Simulation summary

crystal, case, theory, remark, result
polar orthorhombic (Pca21) Hf0.5Zr0.5O2 with Mg on 6.25% of the cation sites and W on 6.25% of the cation sites, "stress-free, one quasi-random Hf14Zr14Mg2W2O64 cell, single domain, axis 1 the long one and 3 along the polarization as counted from fluorite", GGA-PBEsol, not checked against measurements, "piezoelectric constant d33 -2.3 pm/V; piezoelectric constant d31 -4.7 pm/V; piezoelectric constant d32 -1.9 pm/V; piezoelectric constant d15 -4.1 pm/V; piezoelectric constant d24 8.9 pm/V; piezoelectric constant d33,f of a clamped film (along c) -4.21 pm/V"
polar orthorhombic Hf₀.₂₅Zr₀.₇₅O₂ with Si substituting for 6.25% of the cations, "fully relaxed (zero stress), one Zr₂₃Hf₇Si₂O₆₄ SQS realization, single ferroelectric domain, Voigt axes 1 ∥ long lattice vector and 3 ∥ P counted from fluorite", LDA, "not checked against measurements; a more distorted form of the stress-free polar phase is lower; uncertain, as one strain is very soft", piezoelectric constant d33 -3.7 pm/V; piezoelectric constant d31 -2.2 pm/V; piezoelectric constant d32 -2.8 pm/V; piezoelectric constant d15 -5.8 pm/V; piezoelectric constant d24 17.2 pm/V
"vacancy-compensated Tb-doped Pca2₁ HfO₂, Tb on 18.8% of cation sites and vacancies on 4.69% of O sites", "fully relaxed (zero stress), one Hf₂₆Tb₆O₆₁ SQS realization, single ferroelectric domain, Voigt axes 1 ∥ long lattice vector and 3 ∥ P counted from fluorite", r²SCAN, not checked against measurements; the polar phase is strongly distorted, "piezoelectric constant d33 -1.8 pm/V; piezoelectric constant d31 0.9 pm/V; piezoelectric constant d32 -1.6 pm/V; piezoelectric constant d15 3.2 pm/V; piezoelectric constant d24 6.4 pm/V; piezoelectric constant d33,f of a clamped film (along c) -2.09 pm/V"
wurtzite ZnO with scandium substituted on 12.5% of cation sites and a compensating cation-vacancy concentration of 6.25% of cation sites, "zero stress, single Zn₃₉Sc₆O₄₈ SQS, monodomain state", r2SCAN+rVV10, this method missed its lab check, "piezoelectric constant d33 24.2 pm/V; piezoelectric constant d31 -9.5 pm/V; piezoelectric constant d15 -10.6 pm/V; piezoelectric constant d33,f of a clamped film (along c) 11.79 pm/V"
"vacancy-compensated Eu-doped Pca2₁ ZrO₂, Eu on 6.25% of cation sites and vacancies on 1.56% of O sites", "fully relaxed (zero stress), one Zr₃₀Eu₂O₆₃ SQS realization, single ferroelectric domain, Voigt axes 1 ∥ long lattice vector and 3 ∥ P counted from fluorite", r²SCAN, not checked against measurements, "piezoelectric constant d33 -1.1 pm/V; piezoelectric constant d31 -1.2 pm/V; piezoelectric constant d32 -3.6 pm/V; piezoelectric constant d15 -1.1 pm/V; piezoelectric constant d24 11.7 pm/V; piezoelectric constant d33,f of a clamped film (along c) -2.64 pm/V"
non-centrosymmetric orthorhombic Pca21 HfO₂ with Se on 1.56% of the anion positions, "zero stress, Hf₃₂O₆₃Se supercell, single domain, axis 1 ∥ long axis, axis 3 ∥ P (fluorite reference)", GGA-PBEsol, not checked against measurements, "piezoelectric constant d33 -2.2 pm/V; piezoelectric constant d31 -2.6 pm/V; piezoelectric constant d32 -2.0 pm/V; piezoelectric constant d15 -2.7 pm/V; piezoelectric constant d24 8.3 pm/V; piezoelectric constant d33,f of a clamped film (along c) -3.70 pm/V"
polar Pca2₁ ZrO₂ with anion-site C at 1.56% and charge-compensating O vacancies at 1.56% of the O sites, "zero stress, Zr₃₂CO₆₂ supercell, single domain, axis 1 ∥ long axis, axis 3 ∥ P (fluorite reference)", GGA-PBEsol, not checked against measurements, "piezoelectric constant d33 -1.5 pm/V; piezoelectric constant d31 -1.6 pm/V; piezoelectric constant d32 -2.7 pm/V; piezoelectric constant d15 -1.7 pm/V; piezoelectric constant d24 12.9 pm/V; piezoelectric constant d33,f of a clamped film (along c) -2.93 pm/V"